* BaHgAsF [P4/nmm]: DFT-r2SCAN ΔH_f -1.9 eV/atom
* Li4AgInSi2 [R-3m]: DFT-PBEsol ΔH_f -0.2 eV/atom
* TaNbN2 [Pmm2]: DFT-PBE ΔH_f -1.2 eV/atom
* CaHgPbSe3 [P-6]: DFT-PBE ΔH_f -0.5 eV/atom
* Ru4AlGaO8 [F-43m]: DFT-PBEsol ΔH_f -1.1 eV/atom
* Ni2GeSi [P21]: DFT (LDA) (remark: doubtful: it includes the strain energy of another functional's geometry) ΔH_f -0.3 eV/atom
* RbZn4As3 [P4/mmm]: PET-OMAD-S (machine-learned potential) ΔH_f -0.3 eV/atom
* La2Ag3Au3Al4 [Amm2]: r2SCAN+D3(BJ) (remark: doubtful: it includes the strain energy of another functional's geometry) ΔH_f -0.5 eV/atom
* Pb3Zr2TiO9 [Amm2]: r2SCAN+rVV10 (remark: doubtful: it includes the strain energy of another functional's geometry) ΔH_f -2.7 eV/atom
* In4BPAs4 [I4mm]: DFT-PBE ΔH_f 0.2 eV/atom
* Ca2ScNbO6 [P4/mmm]: DFT-PBE ΔH_f -3.2 eV/atom
* Au2CuIn3 [P-3m1]: DFT-PBE ΔH_f -0.2 eV/atom
* orthorhombic cesium lead bromide: LAK ΔH_f -1.7 eV/atom
* CdSnSb2 [R3m]: SevenNet-l3i5 (machine-learned potential) ΔH_f 0.0 eV/atom
* W2PtSe2Te4 [P3m1]: DFT-r2SCAN (remark: doubtful: it includes the strain energy of another functional's geometry) ΔH_f -0.1 eV/atom
* Sr2HfTiO6 [P4/mmm]: DFT-PBEsol (remark: doubtful: it includes the strain energy of another functional's geometry) ΔH_f -3.3 eV/atom
* NiZnCr3O8 [Cmc21]: PBE+U ΔH_f -1.8 eV/atom
* bismuth cobaltite [Pnma]: PBE+U ΔH_f -1.4 eV/atom
* Sc2BiAlO6 [P-6m2]: DFT-PBEsol ΔH_f -2.6 eV/atom
* HgSnS2 [P-6m2]: r2SCAN+rVV10 (remark: doubtful: it includes the strain energy of another functional's geometry) ΔH_f -0.1 eV/atom
* LuYHg6 [R-3m]: rVV10 (remark: doubtful: it includes the strain energy of another functional's geometry) ΔH_f -0.2 eV/atom
* HfCoSi4 [Amm2]: DFT-PBEsol ΔH_f -0.4 eV/atom
* MoSSe [P63mc]: DFT (LDA) (remark: doubtful: it includes the strain energy of another functional's geometry) ΔH_f -0.9 eV/atom
* PbHfCSe [P3m1]: DFT-PBE (remark: doubtful: it includes the strain energy of another functional's geometry) ΔH_f 0.0 eV/atom